{"compound": "M-phase (P21/c) Hf0.5Zr0.5O2 (100) film with 6 layers of metal ions and vacuum on both sides", "system": "layered order with Hf and Zr each on every other plane, no surface passivation", "method": "r²SCAN+rVV10", "remark": "not checked against measurements; the k-mesh can miss a band edge", "VBM depth below the mean vacuum level of the two faces [eV]": 7.53, "average electron affinity (EA) of the top and bottom surfaces [eV]": 3.54, "theoretical band gap (counting any surface states) [eV]": 4.0}
{"compound": "vacuum-separated HfO2 (110) slab containing 6 cation planes and constructed from the nonpolar orthorhombic structure (space group Pbcn)", "system": "Miller indices referred to a 4.9 × 5.7 × 5.2 Å cell, clean surface", "method": "r²SCAN+rVV10", "remark": "the same calculation in HSE06 missed its lab check; the k-mesh can miss a band edge", "mean bulk-based ionization potential (IP) of the top and bottom surfaces [eV]": 7.05}
{"compound": "vacuum-separated ZrO2 (101) slab containing 5 cation planes and constructed from the tetragonal structure (space group P42/nmc)", "system": "orientation given for a 3.6 × 3.6 × 5.2 Å bulk cell, top and bottom each with 1 × (O exchanged for 2 Cl) per 45 Å²", "method": "r²SCAN+rVV10", "remark": "the same calculation in HSE06 missed its lab check; the k-mesh can miss a band edge", "mean bulk-based ionization potential (IP) of the top and bottom surfaces [eV]": 8.69}
{"compound": "isolated slab of 2 cation layers cleaved from bulk Fm-3m fluorite CeO2 parallel to (100)", "system": "adsorbate-free", "method": "one-shot HSE06 on r²SCAN+rVV10 orbitals and geometries", "remark": "this method missed its lab check; it may have no barrier to the lower form; only metastable; the k-mesh can miss a band edge", "bulk-referenced ionization potential on the side with the higher vacuum level [eV]": 7.22, "depth of the bulk valence band maximum below the lower of the two surface vacuum levels [eV]": 7.18}
{"compound": "free-standing brookite TiO2 nanosheet with (100) faces and 8 cation layers", "system": "Miller indices referred to a 9.2 × 5.4 × 5.1 Å cell, clean surface", "method": "HSE06 on r²SCAN+rVV10 geometries", "remark": "this method missed its lab check; the k-mesh can miss a band edge", "mean bulk-based ionization potential (IP) of the top and bottom surfaces [eV]": 8.75}